At the rev-vdW-DF2 level, PtCl2(CO)2 adsorbed on Si-terminated PtSi(011) (axes b < a < c) precovered with 3.8 CH3 per nm² (lateral cell area: 1.58 nm²) (remark: the layer rearranges into a higher form than its reference, and a lower one may exist; an adsorbed state may be short-lived; it may split as it lands) shows a length of the longest Pt-Cl bond within the adsorbed species of 2.64 Å. At the rev-vdW-DF2 level, an ordered monolayer of the phosphonic acid C18H39O3P (R-PO(OH)2 → RPO3H* + ½ H2, R = octadecyl) on bare θ-TaN(0001), ending in Ta (4.48 molecules per nm², 1 per cell) (remark: this kind of calculation missed its lab check) shows a monolayer thickness d between the uppermost atoms of the uncoated substrate and of the molecules, neglecting H of 20.8 Å. At the RPBE ΔSCF on r²SCAN+rVV10 geometries level, a C atom (in C7H9; bonded to H and 2 C; C-C 1.39 to 1.44 Å) of the adsorbed product of the step Ru(EtCp)2 → Ru(EtCp)* + EtCp* on (2×2) phase of fcc-site O on Ir(111) at 1/4 ML coverage (surface coverage 0.98 nm⁻²) (remark: not checked against measurements; the product may have lower forms) shows a core-level C 1s binding-energy shift (relative to C bonded to H, 2 C and Ru in gaseous Ru(EtCp)2, the lower in binding energy of 2 such, after adding the adsorbate-free surface's work function) of -0.86 eV. At the RPBE//rev-vdW-DF2 level, the reaction CH2CCHCCH* → CH2CCHCC* + H* on Al/Cu-terminated η2-CuAl(001) (axes b < c < a) (remark: not checked against measurements) shows a reaction energy E_rxn, non-interacting separate adsorbates of 0.13 eV. At the DD-PBE0 on HSE06 geometries level, a Sr-on-La substitution complexed with an O monovacancy in hexagonal lanthanum(III) oxide (space group P-3m1) (charge 0, spin 1/2, on the O site with 6 La at a mean 2.73 Å, about Cs symmetry, nucleus: O with 4 La at 2.30 to 2.45 Å, 2.3 Å from the atom with the most spin) shows an isotropic part of the ¹⁷O hyperfine tensor of -4.79 MHz, an anisotropic ¹⁷O hyperfine coupling constant b (A∥ = a + 2b) of -0.71 MHz, a ¹⁷O quadrupole coupling constant of -0.48 MHz and an atomic spin population (Voronoi partitioning) of 0.005 electrons. According to r²SCAN+rVV10, an O vacancy close to the SiO2/GaN interface for the two polar orientations of GaN (1.1 Å into the amorphous SiO2 from interface 2, the N face, (000-1), of GaN against SiO2, total charge 0, reaction: Si-Si + H2O → Si-OH + H-Si) (remark: one path at one site in one model; an end point may not be fully relaxed; not checked against measurements) has a barrier for the forward reaction of 1.98 eV. According to RPBE//rev-vdW-DF2, the reaction Si3H8* → SiH3SiH2* + SiH3* on Ni/Si-terminated NiSi(111) precovered with 1.9 (Cp) per nm² (1.54 nm² cell) (remark: the clean surface's cell may differ in width) has a ΔEa,app (covered − clean), with gas-phase reference states of 0.26 eV. According to r²SCAN+rVV10, ZrO2 (polar orthorhombic, Pca2_1) co-doped with La on 3.12% and Sc on 3.12% of cation sites, with charge-compensating vacancies on 1.56% of the O sublattice (zero pressure, single Zr30LaScO63 SQS realization, uniform (no nucleation or domain walls) switching via Pbcm with through-plane O displacement past the cations) has an average displacement of the anions with respect to the cations of 0.698 Å and an effective charge per anion over the polarization reversal path of -2.02 e. According to r²SCAN+rVV10, a gain peak (mostly the O-H stretch of hydrogen-bonded OH bonded to Si) in the infrared difference spectrum (after less before, reacting groups only, field normal to the surface, 20 cm-1 line width) of the step O-H* + O-Ru(C5H5)* → (O)2Ru* + CpH (earlier: RuCp2 binds at O-H and loses Cp as CpH) on amorphous SiO2 with 4.1 OH per nm² (1.5 nm² cell) (remark: not checked against measurements; one small patch, and a learned potential made the glass; the product may have lower forms) has an IR intensity gain per cell, expressed as a single line of equal peak height of 2.0 km/mol. According to r²SCAN+rVV10, wurtzite Al0.67Sc0.33N with Zn on 2.08% of the cation sites and Si on 2.08% of the cation sites (stress-free, one quasi-random Al30Sc16SiZnN48 cell, uniform polarization reversal through the layered hexagonal structure) has a volume per cation site (TS) of 21.99 Å3, a lattice parameter ratio c/a of the transition-state structure of 1.291 and a calculated band gap Eg (at the transition state) of 2.2 eV. At the r²SCAN+rVV10 level, the reaction Si-O + NH3 → Si-NH2 + H-O of one molecule with one Si-O bond in amorphous HfSiO4 network (pre-reaction complex at a representative 1.62 Å Si–O bond, attacked Si coordinated by 4 O, leaving O by 2 Si at 133° to that bond) (remark: a learned potential made the glass; other bonds change too) shows a separation between the Si under attack and the departing O of 1.65 Å, a r(Si_attacked–N_molecule) of 4.25 Å, a distance between the N of the molecule and the transferred H of 1.02 Å and a leaving O–transferred H separation of 3.84 Å. According to HSE06 ΔSCF on r²SCAN+rVV10 geometries, a Si atom (in SiH3; bonded to 3 H, and to Si of the surface) of the adsorbed product of the step Si-H* + SiH3(NiPr2) → Si-SiH3* + HNiPr2 on Si(110), with one H on each top Si atom (coverage 0.80 per nm²) (remark: its lab check passed, but had no case like this; the product may have lower forms) has a Si 2p3/2 core-level binding energy (CLBE, from the surface's pre-adsorption vacuum level, aligned to one measured peak) of 104.75 eV and a silicon 2p3/2 core-electron binding energy shift (ΔCEBE) from the same level in the substrate of 0.80 eV. At the B3LYP-D4/C-PCM level, the first transition state in the aqueous cleavage of the Si-N bond of Si(NHSiH3)(OH)2-NHSiH3 (a cluster model of silicon nitride) by HO2⁻ (keeping its O-O bond) (3 further explicit waters, etchant at 1 mol/L, associative path; at this point: Si-O forms) shows a r(Si–N_leaving) of 1.728 Å, an imag. freq. (abs. value) of 104 cm⁻¹, an internuclear distance of the nascent Si–O bond of 2.314 Å and an angle between the forming bond and the leaving-group bond of 83 °. At the HSE06 on r²SCAN geometries level, an O atom (bonded to 4 Zn; 3.04 Å from the defect) at an O vacancy holding two H (charge 0; as two H on metals; the missing O was bonded to 1 In and 3 Zn; nearest metals In at 2.0 Å, Zn at 2.1 Å, Zn at 2.1 Å, Zn at 2.3 Å and In at 3.3 Å) in amorphous In-Zn-O with In:Zn = 1:3 (remark: such values missed their lab check; a learned potential made the glass) shows a C_Q(¹⁷O) of 2.37 MHz. At the CCSD(T)//ωB97X-D3(BJ) level, the EI channel yielding a rearranged dimethylacetamidinate ion Me-amd⁺ and neutral AlCl2 from gas-phase AlCl2(Me-amd), with 2 electrons outgoing (Me-amd: N,N'-dimethylacetamidinato) (remark: not checked against measurements) shows a thermochemical onset at 0 K of 13.63 eV. At the ωB97M-V//ωB97X-D3(BJ) level, the gas-phase dissociative ionization e⁻ + SeH(OSiMe3) → Se(OSiMe3) + H⁺ + 2 e⁻ (remark: not checked against measurements) shows a thermochemical onset at 0 K of 16.38 eV. According to LDA on r²SCAN+rVV10 geometries, an isolated slab with 6 metal-atom layers built from bulk ferroelectric Pca21 ZrO2 in the (001) orientation (polar axis along c, under +1.5% biaxial strain, 1 OH⁻ adsorbed on the positive surface and 1 H⁺ on the negative surface per 27 Å² cell) (remark: not checked against measurements; rough, as the bare film leaves this phase) has a formation energy per pair of surface charges from the clean film and H2O (negative when energetically favoured) of -1.496 eV. At the r²SCAN+rVV10 level, the band of the wag of NH2 bonded to Si (one mode per cell) at the reacting site before the step N-H* + SiMe3(NMe2) → N-SiMe3* + HNMe2 on Si3N4 (amorphous, surface NH2: 4.3 nm⁻², surface NH: 4.3 nm⁻²) (A_cell = 1.2 nm²) (remark: not checked against measurements; one small patch, and a learned potential made the glass; less sure, as it couples to atoms that were held) shows an out-of-plane IR intensity per cell of 21 km/mol. At the r²SCAN level, polar orthorhombic (Pca21) ZrO2 with Sc on 6.25% of the cation sites and Mo on 3.12% of the cation sites (stress-free, one quasi-random Zr29Sc2MoO64 cell, uniform polarization reversal with the polar and spacer layers swapping roles) (remark: not checked against measurements) shows an E_reversed − E_initial (dopants fixed in place) of 2.5 meV per formula unit and a half the switched polarization along c of 50.2 μC/cm². At the r²SCAN ΔSCF on r²SCAN+rVV10 geometries level, a C atom (in C8H25N4Ti; bonded to 3 H and N; one of 8 alike) of reacted Ti(NMe2)4 (turned into C8H25N4Ti (with H from the slab, on O)) on hydroxylated anatase TiO2(001) slab with 4.7 terminally bound OH per nm² of surface (surface coverage 0.78 nm⁻²) (remark: not checked against measurements; the real surface's full reconstruction is left out; other products may be lower) shows a C 1s BE shift, ref. C bonded to 3 H and N in gaseous Ti(NMe2)4, averaged over 8 such atoms of 0.44 eV, an initial-state part of the C 1s shift (relative to C bonded to 3 H and N in gaseous Ti(NMe2)4, a mean over 8 such atoms) of 1.50 eV and a final-state (screening) part of the C 1s shift (relative to C bonded to 3 H and N in gaseous Ti(NMe2)4, a mean over 8 such atoms) of -1.06 eV. At the G0W0@ωB97X-D3(BJ)//ωB97X-D3(BJ) level, gaseous In(O)H (name: hydridooxoindium) (remark: not checked against measurements) shows a negative of the energy of occupied level 2 relative to vacuum, counted from the highest, degenerate levels grouped of 10.7 eV, a negative of the energy of occupied level 3 relative to vacuum, counted from the highest, degenerate levels grouped of 14.4 eV, a negative of the energy of occupied level 4 relative to vacuum, counted from the highest, degenerate levels grouped of 23.6 eV, a negative of the energy of occupied level 5 relative to vacuum, counted from the highest, degenerate levels grouped of 25.6 eV and a negative of the energy of occupied level 6 relative to vacuum, counted from the highest, degenerate levels grouped of 27.6 eV. At the HSE06 on r²SCAN geometries level, an O atom (bonded to 3 In and 1 Zn; 2.99 Å from the defect) at interstitial H (charge -1; as H on metal; nearest metals In at 1.9 Å, In at 1.9 Å, In at 3.2 Å, In at 3.2 Å and In at 3.5 Å) in amorphous In-Zn oxide (In:Zn = 5:1) (remark: such values missed their lab check; a learned potential made the glass; usually not the lowest form at this charge; includes a lasting rearrangement of the glass) shows a C_Q(¹⁷O) of 3.26 MHz. At the ωB97X-D3(BJ) level, the SiHCl3 silylation of the tantalum precursor Ta((CH3)3CN)(N(CH3)2)3 in the gas phase, forming Ta((CH3)3CN)(N(CH3)2)2(SiCl3) and releasing HN(CH3)2 shows a d(Ta-N) for the reacting bond of reactant 1 of 2.00 Å, a MBO(Ta–N) for the reacting bond in the first reactant of 1.06, a Hirshfeld partial charge on the Ta atom of the first reactant of 0.67 e, a H–Si interatomic distance for the bond undergoing reaction in the second reactant of 1.47 Å and a Mayer bond order of the second reactant's reacting hydrogen–silicon bond of 0.94. At the ωB97X-D3(BJ) level, the reactant complex of the gas-phase abstraction MoCp2Cl2 + SiH3 → MoCp2Cl + SiH3Cl (spin multiplicity 2) shows a Mo-Cl bond length (bond that breaks during the reaction) of 2.44 Å, a Mayer bond order for the molybdenum–chlorine bond that undergoes cleavage in the reaction of 0.89, a Si-Cl bond distance (bond that forms during the reaction) of 3.17 Å and a Si-Cl MBO (bond formed on reaction) of 0.08. At the transition-state theory on rev-vdW-DF2 with r²SCAN+rVV10's prefactor level, In₁ on bare wurtzite ZnO(10-10) (remark: the same calculation in r2SCAN+rVV10 missed its lab check on barriers) shows a rate constant k_hop(25 °C) per path, second easiest direction of 1.6e-07 s⁻¹, a rate constant k_hop(100 °C) per path, second easiest direction of 0.0011 s⁻¹, a rate constant k_hop(250 °C) per path, second easiest direction of 27 s⁻¹ and a rate constant k_hop(400 °C) per path, second easiest direction of 7400 s⁻¹. According to PBEsol on r²SCAN+rVV10 geometries, a free-standing (101) film of 6 cation layers cut from anatase (I41/amd) TiO2 (2×1 cell, bare, doped with 1 Ge for Ti per 39 Å² cell, dopants in the outermost cation layer) (remark: the same calculation in r2SCAN+rVV10 missed its lab check) has a segregation energy of Ge from the film's middle, negative if favorable of 0.084 eV per Ge. According to r²SCAN, Ni-site Sn at the coincidence interface of NiAl(110) on O-terminated α-quartz SiO2(0001) (areal solute density 1/1.74 nm⁻², commensurate 15:8 surface cells, θ = 30°, ε(SiO2) = 2.9%, 0.8%) (remark: this method missed its lab check; an idealized interface, with no sites tried inside the SiO2; the partner has distorted; the conductor would break within itself first; the fracture surfaces are metastable; the bare oxygen-rich face may have a lower form) has a Rice-Wang change in work of separation per solute atom, solute on the NiAl fracture surface (negative if embrittling) of -0.70 eV and a ΔW_sep (solute on the NiAl fracture surface) of -0.06 J m-2. At the PBE0-D3(BJ) on a saddle from the learned potential OrbMol-v2 level, the gas-phase oxidative-addition pathway from Ir(CH2CHCH2)(CO)3 + SiH4 to IrH(CH2CHCH2)(SiH3)(CO)3 (remark: not checked against measurements; DFT didn't confirm this saddle) shows an electronic energy of the singlet transition state relative to the separated reactants of 38.2 kJ/mol. At the binary-encounter-Bethe (BEB) theory on G0W0 levels//ωB97X-D3(BJ) level, gaseous TaOI2 (name: diiodooxotantalum) (remark: not checked against measurements) shows an electron-impact ionization rate constant (Maxwellian EEDF, Te = 2 eV) of 7e-16 m³/s, an electron-impact ionization rate constant (Maxwellian EEDF, Te = 3 eV) of 5.4e-15 m³/s, an electron-impact ionization rate constant (Maxwellian EEDF, Te = 5 eV) of 3.1e-14 m³/s and an electron-impact ionization rate constant (Maxwellian EEDF, Te = 10 eV) of 1.4e-13 m³/s. At the r²SCAN level, interstitial He in cubic AlMo3 (space group Pm-3n) (lowest-energy site, He coordinated by 3 Mo and 2 Al) shows a He vibrational energy ħω (lowest of three modes, frozen host lattice) of 50 meV, an intermediate ħω of the three localized He modes in a rigid host lattice of 68 meV and a highest vibrational mode energy ħω of He (host atoms fixed) of 68 meV. At the HSE06 on r²SCAN geometries level, an O atom (bonded to 2 Ga and 1 Zn; 3.08 Å from the defect) at interstitial H (charge -1; as H on metal; nearest metals In at 1.7 Å, Zn at 2.7 Å, Zn at 2.9 Å, Ga at 3.3 Å and Ga at 3.8 Å) in amorphous In-Ga-Zn oxide (In:Ga:Zn = 2:3:1) (remark: such values missed their lab check; a learned potential made the glass; usually not the lowest form at this charge; includes a lasting rearrangement of the glass) shows a C_Q(¹⁷O) of 5.67 MHz. According to ωB97M-V/SMD//B3LYP-D4 with no outer waters, [Pb(SO4)(OH)(H2O)]− in water (distorted trigonal pyramidal, singlet, ligand bound by 1 sulfuryl O; ligand, in any protonation state: sulfate) has a HOMO energy of -9.717 eV, an ε_LUMO (orbital may be diffuse) of 0.763 eV, a ΔE_solv (continuum model) of -388.7 kJ/mol and a dipole moment relative to the centre of mass of 20.87 D.